Simulation summary

Calculations on NbW [P4/nmm] with PBEsol yield a bulk modulus B0 of 248 GPa.

Calculations on BaSrMgMoO₆ [F4̄3m, no. 216] with PBEsol yield an arithmetic mean of the Voigt and Reuss shear moduli of 83.02 GPa, an isotropic Young's modulus in the Voigt–Reuss–Hill (VRH) scheme of 207.2 GPa, a second-order elastic constant C11 of 238.9 GPa, a second-order elastic constant C12 of 85.97 GPa and a second-order elastic constant C44 of 87.70 GPa.